Computed values

We ran r2SCAN+U on Fe₃KO₅ [R3] and found that its magnetization M is 0.0 μ_B/atom.
We ran r²SCAN on MnTi₆Ge [Pm3̄] and found that its magnetization M is 0.0 μ_B/atom.
We ran r²SCAN on Sc₂CaSrO₅ [Pnma] and found that its magnetization M is 0.0 μ_B/atom.
We ran r2SCAN+rVV10 on Zn4P2S [P42/nmc] and found that its magnetization M is 0.0 μ_B/atom.